Calculated properties

Calculations on R-3m KPrS2(0001) on P63/mmc MoTe2(0001), fit 2 with r²SCAN+rVV10 with HSE06 band edges (remark: 4f levels left out) yield a valence offset (film less substrate) of 0.660 eV and a conduction offset (film less substrate) of 2.53 eV.

With r²SCAN+rVV10 with HSE06 band edges, we obtain for strontium telluride (100) [Fm-3m] on silver oxide (100) [Pn-3m], fit 2 a valence offset (film less substrate) of 0.307 eV and a conduction offset (film less substrate) of 1.47 eV.

With r²SCAN+rVV10 with HSE06 band edges, we obtain for Ga4GeO8(001) [C2/m] on indium phosphide (110) [F-43m] a valence offset (film less substrate) of -2.61 eV and a conduction offset (film less substrate) of 0.258 eV.

With r²SCAN+rVV10 with HSE06 band edges, we obtain for Fm-3m Li2Se(111) on P-3m1 SrMg2Bi2(0001) a valence offset (film less substrate) of -2.64 eV and a conduction offset (film less substrate) of 0.470 eV.

With r²SCAN+rVV10, we obtain for lutetium monosulfide (100) [Fm-3m] grown on barium selenide (100) [Fm-3m] a shortest distance across of 3.10 Å and an interface dipole of 0.275 eV.

With r²SCAN+rVV10, we obtain for titanium nickel tin (110) [F-43m] grown on copper indium diselenide (110) [I-42d] a work of separation of 2.21 J/m², a shortest distance across of 2.32 Å and an interface dipole of -0.182 eV.

Calculations on SrMg5Si2 (strontium magnesium silicide) [Immm] with r2SCAN yield a density of 2.40 g/cm³, an energy above competing phases of 36 meV/atom, a cohesive energy of 2.68 eV/atom and a states at Fermi level of 0.27 per eV per atom.

Calculations on Mn2Fe3Ga3 [Pmmm] with r2SCAN yield a formation energy of -0.13 eV/atom.

Calculations on Im-3m Li(100) on Cmcm Pd3S(111), fit 4 with r²SCAN+rVV10 yield a work of separation of 2.70 J/m², a shortest distance across of 2.25 Å and a contact potential of -1.58 eV.

With r²SCAN+rVV10, we obtain for V3B2(100) [P4/mbm] grown on gallium oxide (100) [C2/m] (remark: this method failed a lab check: work of separation) a work of separation of 2.65 J/m².

With r²SCAN+rVV10, we obtain for strontium manganite (100) [Pm-3m] grown on Gd3NbO7(010) [Cmcm] a work of separation of 1.76 J/m², a shortest distance across of 1.73 Å and an interface dipole of 0.528 eV.

Calculations on Hf2TcIn intermetallic [P4/mmm] with r2SCAN yield an energy given off on taking up solid Mg of 0.00 eV per Mg atom and a mass that the first step takes up as Mg of 0.0 %.

Calculations on platinum(100) [Fm-3m] grown on holmium arsenide (100) [Fm-3m] with r²SCAN+rVV10 yield a work of separation of 3.13 J/m², a shortest distance across of 2.43 Å and a contact potential of 1.83 eV.

With r²SCAN+rVV10 with HSE06 band edges, we obtain for Fd-3m ZrMo2(111) on P21 Te2O5(001) (remark: this method failed a lab check: a barrier's change between two metals on one substrate) an electron barrier of 0.630 eV and a hole barrier of 2.71 eV.

With r²SCAN+rVV10, we obtain for Pbam Ca2SnO4(101) on F-43m GaP(110) a work of separation of 1.02 J/m², a shortest distance across of 1.89 Å and an interface dipole of -1.57 eV.

With r²SCAN+rVV10, we obtain for indium(101)/N-terminated tantalum nitride (0001) (tungsten carbide type) a work of separation of 2.12 J/m², a work of adhesion (at most twice the metal's surface energy) of 1.03 J/m², a contact angle of 0 degrees and a spacing of 1.66 Å.

Calculations on lanthanum(111) [Fm-3m] grown on Bi2Te2S(0001) [R-3m] with r²SCAN+rVV10 yield a shortest distance across of 3.00 Å and an interface dipole of -1.24 eV.

With r²SCAN+rVV10, we obtain for zinc selenide (110) [F-43m] grown on silver oxide (110) [Pn-3m] a work of separation of 1.08 J/m², a shortest distance across of 1.92 Å and an interface dipole of 0.871 eV.

With r²SCAN+rVV10 with HSE06 band edges, we obtain for Ca4Bi2O(001) [I4/mmm] on Bi2Al4O9(100) [Pbam], fit 2 a valence offset (film less substrate) of 3.54 eV and a conduction offset (film less substrate) of 0.601 eV.

Calculations on ZrGeTe4(010) [Cmc21] grown on strontium fluoride (110) [Fm-3m] with r²SCAN+rVV10 yield a work of separation of 0.220 J/m², a shortest distance across of 3.03 Å and an interface dipole of 0.299 eV.

With r²SCAN+rVV10, we obtain for zirconium tritelluride (10-1) [P21/m] grown on sodium magnesium fluoride (010) [Pnma] a shortest distance across of 2.91 Å and an interface dipole of -0.148 eV.

Calculations on P-4m2 AlInAs2(001) [zincblende (100)] on Fm-3m NaBr(100) with r²SCAN+rVV10 yield a work of separation of 0.482 J/m², a shortest distance across of 3.02 Å and an interface dipole of 0.797 eV.

With r²SCAN+rVV10, we obtain for tungsten disilicide (001) [I4/mmm] grown on lutetium oxide (100) [Ia-3] (remark: this method failed a lab check: work of separation) a work of separation of 1.62 J/m².

Calculations on Rh(111) on ZrO2(210) (polar orthorhombic hafnia structure) with r²SCAN+rVV10 yield a spacing of 1.83 Å.